Simulation summary

SiCl$_{3}$I on the silicon-terminated IrSi(011) surface, Miller index referred to axes b < a < c by detailed balance with unit sticking on rev-vdW-DF2 (remark: this method missed its lab check on binding energies) => log10 of the desorption rate constant in s⁻¹ (200 °C) 10.5, log10 of the desorption rate constant in s⁻¹ (300 °C) 11.5, log10 of the desorption rate constant in s⁻¹ (400 °C) 12.1
CH$_{2}$CHCHCCH$_{2}$ on the silicon-terminated PtSi(011) surface, Miller index referred to axes b < a < c by detailed balance with unit sticking on RPBE//rev-vdW-DF2 (remark: the same calculation in rev-vdW-DF2 missed its lab check on binding energies) => log10 of the desorption rate constant in s⁻¹ (200 °C) -1.7, log10 of the desorption rate constant in s⁻¹ (300 °C) 1.8, log10 of the desorption rate constant in s⁻¹ (400 °C) 4.3
SiHCl$_{3}$(ads) on CoSi$_{2}$(110) with Co/Si termination by detailed balance with unit sticking on rev-vdW-DF2 (remark: this method missed its lab check on binding energies; some starts fell apart, so it may be short-lived) => log10 of the desorption rate constant in s⁻¹ (200 °C) 12.1, log10 of the desorption rate constant in s⁻¹ (300 °C) 12.7, log10 of the desorption rate constant in s⁻¹ (400 °C) 13.1
SiI$_{4}$ on a tetragonal MoSi$_{2}$(110) surface terminated by both Mo and Si atoms by detailed balance with unit sticking on RPBE//rev-vdW-DF2 (remark: the same calculation in rev-vdW-DF2 missed its lab check on binding energies) => log10 of the desorption rate constant in s⁻¹ (200 °C) 2.0, log10 of the desorption rate constant in s⁻¹ (300 °C) 4.5, log10 of the desorption rate constant in s⁻¹ (400 °C) 6.3